Task: estimate the MGGAC result for TiSn2S4Se2 (Cm) (on the lattice of ZrSn2S4Se2).
Answer: computed smallest direct gap 1.276 eV

Q: What does MS2 give for NiAs-type NbS (P63/mmc) (at 7.5 GPa)?
A: The density of states within about 0.2 eV of the Fermi level is 0.647 states/eV per atom and the mean Fermi velocity is 5.521 10⁵ m/s.

Task: estimate the r2SCAN result for MnBaS2O8 (R-3, #148).
Answer: formation energy -2.1 eV/atom

Task: estimate the r2SCAN result for Cu3AgZn (C2/c).
Answer: formation energy 0.0 eV/atom

Q: What does PBEsol give for UPd5Al2 (I4/mmm) (+0.75% biaxial strain in the (110) plane)?
A: The lattice constant a is 4.125 Å, the lattice constant c is 14.79 Å, the density is 10.88 g/cm³, the mean distance to the nearest neighbour is 2.654 Å, the shortest distance from Pd to its first shell of neighbours is 2.574 Å and the longest distance from Pd to its first shell of neighbours is 3.183 Å.

Task: estimate the LDA result for ZrSnSe2S2 (P-4) (at 1.5 GPa).
Answer: mean electron effective mass 0.67 m_e

Task: estimate the rev-vdW-DF2 result for C18H10Cl2 (P-1, #2) (at a pressure of 2 GPa) (remark: doubtful).
Answer: mean electron effective mass 4.13 m_e

Q: What does MACE-MPA-0 (machine-learned potential) give for Pd4Pt2ZrHf (P4/mmm, #123) (remark: without LO-TO splitting)?
A: The highest zone-center phonon frequency is 199 cm-1.

Task: estimate the PBEsol+DMFT result for VSCl (C2/m, #12) (uniaxial [010] strain of -0.8%).
Answer: computed band gap 0.0 eV

Task: estimate the PBEsol result for Nb4Ta5 (I4/mmm, #139) (uniaxial [001] strain of +3%).
Answer: volume 18 Å³/atom

Task: estimate the PBEsol result for Ba2LaTaO6 (R-3).
Answer: computed band gap 3.7 eV

Q: What does WC give for Ti2NaO4 (Imm2, #44)?
A: The formation energy is -2.9 eV/atom.

Task: estimate the MACE-MPA-0 (machine-learned potential) result for ScZn2PN4 (I-4, #82).
Answer: volume 12 Å³/atom

Task: estimate the r2SCAN result for SnIn2MgAs4 (P1, #1).
Answer: hole mass (harmonic mean over directions) 0.094 m_e and energy relative to the I-42m order 6.477 meV/atom

Q: What does PBEsol give for YOF (P63/mmc, #194)?
A: The mean electron effective mass is 0.53 m_e.

Q: What does PET-OMat-S (machine-learned potential) give for YBaGe2 (Cmcm, #63)?
A: The lowest optical phonon at the zone centre (negative if imaginary) is 61.29 cm⁻¹.